Formula	Space group	Case	Functional	Remark	Result
double perovskite NaLa2RuO6	-	substitutional rhodium on the ruthenium site (Rh(Ru)), 1 in 4	r2SCAN	not the ground state; doubtful	net spin magnetic moment per cell 7 μ_B; maximum local spin moment 1.761 μ_B
orthorhombic InGa5Al2N8	C222	neutral gallium vacancy defect (Vac(Ga)) (site 2 of 3), 32-atom cell	r2SCAN+rVV10	-	net spin magnetic moment per cell 3 μ_B; maximum local spin moment 0.599 μ_B
InGaZnO4	R3m	Hg substituting for In, 1 in 4	PBEsol	-	net spin magnetic moment per cell 1 μ_B; maximum local spin moment 0.186 μ_B
tetragonal Cs2VF4	I4/mmm	substitutional chlorine on the fluorine site (Cl(F)) (next to 1 V), 1 in 20	r2SCAN+rVV10	not the ground state	net spin magnetic moment per cell 15 μ_B; maximum local spin moment 2.407 μ_B
orthorhombic LiH2SeI	Pmma	neutral lithium self-interstitial (Li(i)), 40-atom cell	r2SCAN+D3(BJ)	-	net spin magnetic moment per cell 1 μ_B; maximum local spin moment 0.173 μ_B
trigonal Zr2VCN2	P3m1	substitutional manganese on the vanadium site (Mn(V)), 1 in 4	HSE06	-	net spin magnetic moment per cell 4.905 μ_B; maximum local spin moment 3.410 μ_B
monoclinic Pt3SnSeS7	Cm	substitutional gold on the platinum site (Au(Pt)) (site 3 of 3), 8.33% Au	PBEsol	-	net spin magnetic moment per cell 0.999 μ_B; maximum local spin moment 0.245 μ_B
UB2O6	-	Be substituting for B in a sheet, 1 in 6	PBEsol	-	net spin magnetic moment per cell 1 μ_B; maximum local spin moment 0.166 μ_B
ilmenite nickel titanate	-	substitutional lanthanum on the titanium site (La(Ti)), 1 in 8	r2SCAN	not the ground state	net spin magnetic moment per cell 15 μ_B; maximum local spin moment 1.619 μ_B
trigonal In5GaSe4S2	P3m1	substitutional chlorine on the sulfur site (Cl(S)) (site 2 of 2), 1 in 6	rVV10	doubtful	net spin magnetic moment per cell 0.206 μ_B; maximum local spin moment 0.015 μ_B
orthorhombic TiVO4	Pca21	substitutional antimony on the vanadium site (Sb(V)), 1 in 8	r2SCAN+rVV10	-	net spin magnetic moment per cell 8 μ_B; maximum local spin moment 1.481 μ_B
orthorhombic SnSiGe2	Pmm2	neutral germanium vacancy defect (Vac(Ge)) (site 3 of 6), 32-atom cell	AM05	doubtful	net spin magnetic moment per cell 0.002 μ_B
trigonal MgZn3S2Te2	P3m1	substitutional aluminum on the magnesium site (Al(Mg)) (next to 3 S and 1 Te), 1 in 6	r2SCAN	doubtful	net spin magnetic moment per cell 0.325 μ_B; maximum local spin moment 0.048 μ_B
monoclinic BeZnTe2	Cm	substitutional indium on the zinc site (In(Zn)) (site 2 of 2), 1 in 8	r2SCAN+rVV10	-	net spin magnetic moment per cell 1 μ_B; maximum local spin moment 0.223 μ_B
bixbyite indium oxide	-	substitutional gold on the indium site (Au(In)) (site 1 of 2), 1 in 16	PBEsol	-	net spin magnetic moment per cell 1.926 μ_B; maximum local spin moment 0.806 μ_B
cubic CaMnF6	Fm-3m	substitutional antimony on the calcium site (Sb(Ca)), 1 in 4	PBEsol	-	net spin magnetic moment per cell 15 μ_B; maximum local spin moment 3.603 μ_B
rhombohedral CaB2GeO6	R-3	substitutional indium on the germanium site (In(Ge)), 1 in 4	HLE16	-	net spin magnetic moment per cell 1.001 μ_B; maximum local spin moment 0.087 μ_B
orthorhombic PbN2S2	P212121	neutral nitrogen vacancy defect (Vac(N)) (1-fold site), 40-atom cell	r2SCAN+rVV10	-	net spin magnetic moment per cell 1 μ_B; maximum local spin moment 0.379 μ_B
monoclinic iodine (I)	C2	neutral iodine vacancy (Vac(I)) (site 1 of 4), 24-atom cell	r2SCAN	-	net spin magnetic moment per cell 1 μ_B; maximum local spin moment 0.154 μ_B
orthorhombic lanthanum lutetium oxide	-	substitutional titanium on the lutetium site (Ti(Lu)), 1 in 8	PBEsol	-	net spin magnetic moment per cell 1 μ_B; maximum local spin moment 0.604 μ_B
trigonal NaSrVF6	P312	neutral fluorine vacancy defect (Va(F)), 27-atom cell	r2SCAN+D3(BJ)	-	net spin magnetic moment per cell 7 μ_B; maximum local spin moment 2.069 μ_B
β-NaFeO2-type zinc germanium nitride	-	substitutional silicon on the nitrogen site (Si(N)) (site 1 of 2), 1 in 16	r2SCAN+D3(BJ)	-	net spin magnetic moment per cell 1 μ_B; maximum local spin moment 0.245 μ_B
ZnCN2	I-42d	Ga substituting for Zn, 1 in 12	PBEsol	-	net spin magnetic moment per cell 1 μ_B; maximum local spin moment 0.178 μ_B
macedonite (lead titanate)	-	substitutional hydrogen on the oxygen site (H(O)) (1-fold site), 1 in 18	PBEsol	doubtful	net spin magnetic moment per cell 0.333 μ_B; maximum local spin moment 0.108 μ_B
LiNiF3	R-3	neutral Ni vacancy (site 2 of 2), 40-atom cell	WC	-	net spin magnetic moment per cell 0.036 μ_B; maximum local spin moment 1.658 μ_B
tetragonal Sc5Al3N8	P4mm	neutral scandium vacancy defect (Vac(Sc)) (site 3 of 4), 32-atom cell	MN15-L	doubtful	net spin magnetic moment per cell 0.333 μ_B; maximum local spin moment 0.397 μ_B
monoclinic Ag2In2SiSe6	Cc	substitutional lead on the indium site (Pb(In)) (site 1 of 2), 1 in 8	BEEF-vdW	doubtful: the moment doesn't fit the electron count, so bands are partly filled on this k-mesh	net spin magnetic moment per cell 0.889 μ_B; maximum local spin moment 0.143 μ_B
trigonal Hf3Zr2SSe9	P3m1	neutral selenium vacancy defect (Vac(Se)) (site 8 of 9), 45-atom cell	r2SCAN+D3(BJ)	-	net spin magnetic moment per cell 1.987 μ_B; maximum local spin moment 0.261 μ_B
tetragonal BeCd3Te4	I-42m	substitutional gold on the cadmium site (Au(Cd)) (site 1 of 2), 1 in 15	PBEsol+D3(BJ)	doubtful	net spin magnetic moment per cell 0.016 μ_B; maximum local spin moment 0.002 μ_B
paraelectric alpha-potassium tetrabromozincate	-	substitutional copper on the zinc site (Cu(Zn)), 12.5% Cu	PBEsol	-	net spin magnetic moment per cell 1 μ_B; maximum local spin moment 0.419 μ_B
triclinic PtS4F	P-1	substitutional oxygen on the fluorine site (O(F)), 1 in 4	rVV10	doubtful	net spin magnetic moment per cell 0.333 μ_B; maximum local spin moment 0.043 μ_B
trigonal Ca2Al2Se5	P-3m1	substitutional phosphorus on the selenium site (P(Se)) (6-fold site), 1 in 20	MN15-L	doubtful: the moment doesn't fit the electron count, so bands are partly filled on this k-mesh	net spin magnetic moment per cell 0.778 μ_B; maximum local spin moment 0.380 μ_B